- YScSe₃ (space group Cmcm, #63): r2SCAN meta-GGA elastic constant C44 10.5 GPa, elastic constant C55 34.5 GPa, elastic constant C66 51.4 GPa